Calculated properties

Q: What does HSE give for an O atom occupying a N lattice site neighboring a C atom occupying a N lattice site (O$_{\mathrm{N}}$–C$_{\mathrm{N}}$) in AlN (charge +1, spin 1/2, about C1 symmetry, nucleus: Al with 2 N at 1.86 to 1.87 Å, 1 C at 1.91 Å and 1 O at 1.96 Å, 1.91 Å from the atom with the most spin) (remark: the isotropic part lacks core polarization)?
A: The a$_{iso}$(²⁷Al) is -33.0 MHz and the ²⁷Al anisotropic hyperfine constant b (A∥ = a + 2b) is 0.71 MHz.